Q: What does r2SCAN+rVV10 give for bilayer ZnSeO3(H2O) (remark: this method failed a lab check: normal stiffness)?
A: The normal interface stiffness (K_nn) is 57.5 GPa/nm.

Q: What does r2SCAN+rVV10 give for bilayer PtS2?
A: The normal interface stiffness (K_nn) is 41.6 GPa/nm, the shear stiffness per unit area is 39.8 GPa/nm and the gap between the layers' outermost nuclei is 2.741 Å.

Task: estimate the r2SCAN+rVV10 result for bilayer Mn3Te4.
Answer: normal interface stiffness (K_nn) 60.4 GPa/nm, shear stiffness per unit area 13.6 GPa/nm and gap between the layers' outermost nuclei 2.765 Å

Q: What does r2SCAN+rVV10 give for bilayer PdSeO3 (remark: this method failed a lab check: normal stiffness)?
A: The normal interface stiffness (K_nn) is 93.3 GPa/nm.

Q: What does r2SCAN+rVV10 give for bilayer TaCoTe4?
A: The normal interface stiffness (K_nn) is 55.2 GPa/nm, the shear stiffness per unit area is 19.4 GPa/nm and the gap between the layers' outermost nuclei is 2.886 Å.

Q: What does r2SCAN+rVV10 give for bilayer FeI2 (remark: this method failed a lab check: normal stiffness)?
A: The normal interface stiffness (K_nn) is 38.2 GPa/nm.

Q: What does r2SCAN+rVV10 give for bilayer TaTe2?
A: The normal interface stiffness (K_nn) is 70.0 GPa/nm, the shear stiffness per unit area is 28.3 GPa/nm and the gap between the layers' outermost nuclei is 2.795 Å.

Task: estimate the r2SCAN+rVV10 result for bilayer PdTe2.
Answer: normal interface stiffness (K_nn) 121.2 GPa/nm, shear stiffness per unit area 48.1 GPa/nm and gap between the layers' outermost nuclei 2.514 Å

Q: What does r2SCAN+rVV10 give for bilayer LiAlP2S6?
A: The normal interface stiffness (K_nn) is 44.8 GPa/nm, the shear stiffness per unit area is 13.9 GPa/nm and the gap between the layers' outermost nuclei is 2.929 Å.

Q: What does r2SCAN+rVV10 give for bilayer TaFe2Te3?
A: The normal interface stiffness (K_nn) is 54.1 GPa/nm, the shear stiffness per unit area is 15.3 GPa/nm and the gap between the layers' outermost nuclei is 3.188 Å.

Q: What does r2SCAN+rVV10 give for bilayer TaNi2S3?
A: The normal interface stiffness (K_nn) is 69.1 GPa/nm, the shear stiffness per unit area is 16.8 GPa/nm and the gap between the layers' outermost nuclei is 2.694 Å.

Task: estimate the r2SCAN+rVV10 result for bilayer YCI (remark: this method failed a lab check: normal stiffness).
Answer: normal interface stiffness (K_nn) 40.8 GPa/nm